First-principles data

r2SCAN+rVV10 predicts that a surface Ti atom (bonded to 5 O, and to Br of the adsorbate; 2.4 Å below the adsorbate-free surface's top heavy atom) beside reacted HBr (split into Br (on Ti) and H (on O)) on chlorinated rutile TiO2(110), with 2.6 terminal Cl and 2.6 bridging Cl per nm² (coverage 0.87 per nm²) (remark: other products may be lower) has a shortest bond length Ti-O of 1.93 Å, a longest bond length Ti-O of 2.08 Å and a bond length Ti-Br (to the adsorbate) of 2.46 Å.